First-principles data

a BaTiO3–BaSnO3 perovskite superlattice with (111) orientation (1 and 1 cation planes in turn, stress-free, space group Fm-3m) was studied in r2SCAN+rVV10 (remark: not checked against measurements), where its effective coordination number (ECN) of tin equals 6, its maximum displacement of tin atoms from their ideal sites equals 0.00 Å, its average length of the bonds to titanium equals 1.977 Å, its length of the shortest bond to any titanium atom equals 1.977 Å, its effective coordination number (ECN) of titanium equals 6 and its maximum displacement of titanium atoms from their ideal sites equals 0.00 Å.

Within PBEsol on HSE06 geometries, the model's only O atom bonded to two Al and two Zn in the amorphous Al2O3 in a stack of a-Al2O3 on a-InGaZnO4 (remark: atoms' shifts narrowly missed their lab check; one small model of the interface) is found to have an O 1s binding energy shift in the initial-state approximation, relative to the average binding energy in the interior of the amorphous Al2O3 of 0.91 eV.

Within harmonic transition-state theory on rev-vdW-DF2, the reaction Ni(dmap)2* → Ni(CH3N(CH3)CH2C(CH3)O)(dmap)* + H* on Ni/Si-terminated NiSi(010) (axes b < a < c) (dmap: 1-dimethylamino-2-propoxide) (remark: this method missed its lab check on barriers; a much lower path may exist) is found to have a log10 kf(200 °C) in s⁻¹ of -0.5, a log10 kf(300 °C) in s⁻¹ of 1.9, a log10 kf(400 °C) in s⁻¹ of 3.7, a log10 kb (s⁻¹ per site, unit coverages) at 300 °C of -0.3 and a log10 of the probability of reaction per surface impingement from the gas at 300 °C of 0.0.

Within RPBE//r2SCAN+rVV10, the removal of one surface atom as SiF2(g) on F-exchanged Si(100)-(2×1):Br (one Br per dimer atom) with 5.1 Br per nm² converted to F (A = 1.18 nm² per surface cell) (remark: not checked against measurements; an upper bound) is found to have a removal energy at the easiest site found, with any ligands taken from the surface of 3.97 eV.